First-principles data

| Compound | Space group | Functional | Shear modulus μ [GPa] | Young modulus [GPa] | Poisson's ratio ν | Density ρ [g/cm³] | Bulk modulus of elasticity [GPa] | Universal anisotropy index (5G_V/G_R + K_V/K_R − 6) | experiment |
|---|---|---|---|---|---|---|---|---|---|
| orthorhombic VCoNiPt | #47 | r2SCAN | 122 | 307 | 0.25 | 12.2 | 207 | 0.56 | - |
| hexagonal Gd5Ru19P12 | #189 | r2SCAN | 94.8 | 249 | 0.31 | 9.54 | 219 | 0.27 | - |
| monoclinic Nb5Se2S2 | #12 | r2SCAN | 64.5 | 166 | 0.29 | 7.02 | 130 | 1.0 | - |
| VO(H2PO4)2 | P4/ncc | r2SCAN+U | 33.5 | 82.1 | 0.22 | 2.74 | 45.9 | 1.4 | - |
| tetragonal Mg2VPd9 | #123 | r2SCAN | 54.6 | 147 | 0.34 | 9.79 | 155 | 1.5 | - |
| tetragonal MgAgSn2 | #123 | r2SCAN | 11.0 | 31.1 | 0.41 | 6.83 | 59.8 | 1.6 | - |
| rhombohedral YInS2 | #160 | r2SCAN+rVV10 | 21.3 | 55.1 | 0.29 | 4.37 | 44.0 | 0.52 | - |
| Zr3RuZn2 | P4/mmm | r2SCAN | 58.0 | 152 | 0.31 | 7.78 | 134 | 0.33 | - |
| monoclinic C12H17OP | #4 | r2SCAN+rVV10 | 3.6 | 9.7 | 0.37 | 1.30 | 11.8 | 6.0 | - |
| orthorhombic CaMg3Pd | #65 | r2SCAN | 23.3 | 59.6 | 0.28 | 3.13 | 44.1 | 0.69 | - |
| monoclinic CrCl3 | - | r2SCAN+U+rVV10 | 14.0 | 35.2 | 0.26 | 2.95 | 20.7 | 3.6 | CrCl3 (hexagonal): density 2.87 g/cm³ (298 K) |
| Sr2CaPt | Pnma | r2SCAN | 12.2 | 31.8 | 0.30 | 4.81 | 25.3 | 1.4 | - |
| MnSe2O5 | Pbcn | r2SCAN+U | 27.4 | 71.1 | 0.30 | 4.22 | 58.1 | 0.60 | density 4.2 g/cm³ (ZnSe2O5 type, single crystal) |
| La2Ir3InGa4 | P-4m2 | r2SCAN | 24.6 | 69.1 | 0.41 | 10.5 | 122 | 1.4 | - |
| orthorhombic CoSbSe3 | #62 | r2SCAN+rVV10 | 31.3 | 77.8 | 0.24 | 6.51 | 47.8 | 0.98 | - |
| La2Fe2Si2N | C2/m | r2SCAN | 49.8 | 125 | 0.26 | 6.00 | 82.9 | 1.8 | - |
| tetragonal Ti3ZnAl2 | #123 | r2SCAN | 76.1 | 188 | 0.23 | 4.58 | 118 | 0.97 | - |
| tetragonal ordered W0.2Mo0.8Rh | #123 | r2SCAN | 159 | 405 | 0.27 | 12.4 | 295 | 0.90 | - |
| Sc6Si2Se3S | C2/m | r2SCAN | 56.9 | 140 | 0.23 | 4.10 | 85.5 | 0.44 | - |
| orthorhombic LiLa2HO3 | #71 | r2SCAN | 79.6 | 199 | 0.25 | 6.38 | 132 | 0.17 | density 6.4 g/cm³ (orthorhombic, approximate value) |
| monoclinic Ti2Mo6Al | #12 | r2SCAN | 77.0 | 206 | 0.34 | 8.25 | 210 | 0.12 | - |
| TlAlO2 | Fd-3m | r2SCAN | 37.5 | 101 | 0.34 | 6.84 | 107 | 3.5 | - |
| orthorhombic CoZn2 | #63 | r2SCAN | 53.1 | 141 | 0.33 | 8.47 | 134 | 1.8 | - |
| triclinic CuAlCOCl4 | #2 | r2SCAN+rVV10 | 4.7 | 12.6 | 0.33 | 2.39 | 11.3 | 10 | - |
| Sr2Pd4Ga3Al | P-4m2 | r2SCAN | 20.5 | 57.1 | 0.39 | 6.97 | 86.9 | 1.6 | - |
| tetragonal DyCuOSe | #129 | r2SCAN | 41.4 | 108 | 0.31 | 8.20 | 91.2 | 0.71 | - |
| rhombohedral YRh4GaSn2 | #166 | r2SCAN | 35.3 | 97.3 | 0.38 | 9.82 | 120 | 1.3 | - |
| rhombohedral NiSn(BO3)2 | #148 | r2SCAN+U | 92.3 | 236 | 0.28 | 5.17 | 170 | 0.68 | - |
| tetragonal TiV2Pt9 | #123 | r2SCAN | 115 | 301 | 0.30 | 17.7 | 252 | 0.31 | - |
| rhombohedral LaNiPdGa | #160 | r2SCAN | 28.8 | 78.1 | 0.36 | 7.95 | 89.8 | 0.62 | - |
| HfPdPtCu | I-4m2 | r2SCAN | 75.8 | 202 | 0.33 | 14.7 | 198 | 0.88 | - |
| Ba2BiGeS5 | Cmc21 | r2SCAN+rVV10 | 22.3 | 57.3 | 0.28 | 4.93 | 41.3 | 0.89 | - |